CaF2-type PtAl₂, Ti incorporated on the Pt sublattice, 1 in every 8 substituted by r2SCAN => D(E) averaged from about 0.4 eV below to about 0.4 eV above EF 0.466 states/eV per atom
Ba1 Cu1 Ir1 [C2/m], (100) surface plane, 5.3 Å thick film by PBEsol => surface energy 0.63 J/m^2
Al1 As2 Ga3 N2 [Cm], (010) surface plane, 8.9 Å thick film by HSE06 => E_vac − E_CBM 4.10 eV
Ge1 Si5 [Amm2], Sn incorporated on the Ge sublattice, 1 in every 12 substituted by LDA (remark: doubtful: it includes the strain energy of another functional's geometry) => substitution energy E_sub 0.46 eV
In4Al2NP5 [Pm], Ge substituting for Al (site 2 of 2), 1 in 4 by PET-OMat-S (machine-learned potential) => substitution energy E_sub 1.40 eV
Ge2PtS2Te2 [C2/m], sheet, 3 layers by HSE06+D3 => mean nearest-neighbour (NN) spacing 2.432 Å, thickness between the outermost atoms 21.90 Å, average interlayer distance d 7.976 Å
Cd2 Mg1 Se3 [P-3m1] by PBEsol => volume per atom 21.7 Å3/atom
Cd2 O1 Rb2 Se2 [C2/m], neutral vacant Rb site, 28-atom simulation cell by r2SCAN => largest atomic shift in the host crystal 0.317 Å
C2 Cr3 [Cmcm], W incorporated on the Cr sublattice (site 1 of 2), 1 in every 18 substituted by AM05 (remark: doubtful: it includes the strain energy of another functional's geometry) => substitution energy E_sub 0.87 eV
As1 K2 Li4 Sb1 [Pmm2] by HSE06 => calculated largest Eg near the Fermi energy 1.289 eV, calculated occupied-unoccupied gap 1.289 eV
Ag1 F4 Pd1 [C2/m], (100) surface plane, 3.6 Å thick film by PBEsol => electron work function 6.27 eV
MgIn2 [I4/mmm], Pb substituting for Mg, 1 in 9 by LDA (remark: doubtful: it includes the strain energy of another functional's geometry) => substitution energy E_sub 0.35 eV